Simulation summary

Task: estimate the r²SCAN result for CaPdPtAl₂ (space group P4/nmm).
Answer: states at the Fermi level 0.45 per eV per atom